Calculated properties

phonons alone in r2SCAN, at 300 K gives ScMgAl₂ (P4/mmm) (spin-orbit: if heavy) a phonon-limited resistivity at 300 K in r2SCAN, with any correction for spin-orbit coupling of 7.49 μΩ cm and a mean free path of electrons at 300 K in r2SCAN, with any correction for spin-orbit coupling of 22.0 nm. r2SCAN+rVV10 predicts that AgZn₂AlTe₄ (I4̄2m) has a bulk modulus of 51 GPa.